DFT results

Na2GeSe3 (Cmc21); r2SCAN+rVV10; volume: 28.3 Å³/atom